First-principles data

Formula; System; Theory; Remark; Closest O(ads)–Mo(surf) contact [Å]; Closest C(ads)–Mo(surf) contact [Å]; Longest O-C bond length in the adsorbate [Å]; r(C–H) within the adsorbate [Å]
HCOO on the (110) surface of molybdenum precovered with 7.1 fluorine atoms per nm²; A = 1.12 nm²; rev-vdW-DF2; the layer rearranges into a higher form than its reference, and a lower one may exist; 2.13; 2.32; 1.36; 1.10